r2SCAN+rVV10 run on terbium-doped Hf0.5Zr0.5O2 in the polar Pca2_1 phase, Tb on 12.5% of cation sites with compensating V_O on 3.12% of O sites, stress-free, one quasi-random Hf14Zr14Tb4O62 cell, uniform polarization reversal through the tetragonal structure (remark: not checked against measurements; the tetragonal structure is distorted; the reversed state isn't stable) finished: barrier to reach the tetragonal phase = 24.0 meV per formula unit
HSE06 on r2SCAN+rVV10 geometries run on aluminum-doped Hf0.5Zr0.5O2 in the polar Pca2_1 phase, Al on 12.5% of cation sites with compensating V_O on 3.12% of O sites, (001) film at 0% biaxial strain, one quasi-random Hf14Zr14Al4O62 cell, uniform polarization reversal through the tetragonal structure (remark: not checked against measurements; a more distorted form of the stress-free polar phase is lower; the tetragonal structure is distorted; the reversed state isn't stable) finished: barrier to reach the tetragonal phase = 4.0 meV per formula unit